DFT results

| compound | symmetry | functional | energy of formation [eV/atom] |
|---|---|---|---|
| Pb2O5Se | C2/m | r2SCAN | -1.12 |
| Pt2PdCs2S4 | Fmmm | r2SCAN+rVV10 | -0.89 |